DFT results

Task: estimate the PBEsol result for Te substituting for Br in Rb2PdI2Br4 (I4/mmm) (1 in 16).
Answer: calculated widest gap near the Fermi level 0.299 eV and calculated gap between filled and empty levels 0.000 eV

Q: What does HSEsol give for Bi substituting for Zn in KLiZnO2 (C2/m) (1 in 6)?
A: The calculated widest gap near the Fermi level is 1.659 eV, the calculated gap between filled and empty levels is 1.433 eV, the net spin moment of the cell is 1 μB and the largest spin moment on one atom is 0.348 μB.

Task: estimate the B1WC result for a neutral V(Ga) center (site 2 of 2) in AlGa3Sc2N6 (P2/m) (24-atom supercell) (remark: doubtful: the moment doesn't fit the electron count, so bands are partly filled on this k-mesh).
Answer: calculated widest gap near the Fermi level 1.789 eV, calculated gap between filled and empty levels 0.000 eV, net spin moment of the cell 2.25 μB and largest spin moment on one atom 0.271 μB

Task: estimate the HSE12s result for In5NP4 (I-4).
Answer: calculated widest gap near the Fermi level 0.966 eV and calculated gap between filled and empty levels 0.966 eV